DFT results

PBEsol predicts that a neutral Sn-site vacancy (V_{Sn}) (site 1 of 2) in SnC (tin carbide) (P6_3mc, hexagonal) (under +0.8% of biaxial strain in the (0001) plane, 32-atom cell, Sn-rich) has a formation energy of 6.17 eV.

MS2 predicts that the (100) facet of TiNiGe (Pnma, orthorhombic) (12.4 Å film) has a calculated band gap of 0.00 eV.

PBEsol gives a neutral Se-site vacancy (V_{Se}) in Mg3Zn3S5Se (P3m1, trigonal) (48-atom cell, from the pure elements) a formation energy of 3.55 eV.

PET-MAD-S 1.6 (machine-learned potential) gives a neutral Zr-site vacancy (V_{Zr}) (next to 5 C and 1 N) in Zr2CN (P4/mmm, tetragonal) (48-atom cell, from the pure elements) a formation energy of 7.27 eV.

PBE gives Cu3NbSeS3 (R3m, rhombohedral) a static dielectric constant of 6.9.

PBE predicts that a neutral Cd-on-Mg antisite in Mg2Cd2SeTe3 (Pmmm) (32-atom cell, from the pure elements) (remark: doubtful: it includes the strain energy of another functional's geometry) has a formation energy of 1.20 eV.

PBE+D3(BJ) gives ordered Zr0.5Ti0.5Se2 (P2/m, monoclinic) a mean spacing of the layers of 5.930 Å.

MACE-MPA-0 (machine-learned potential) gives a neutral Ag vacancy in Ag3Zn (Pm-3m) (32-atom cell, Ag-rich) a formation energy of 0.71 eV.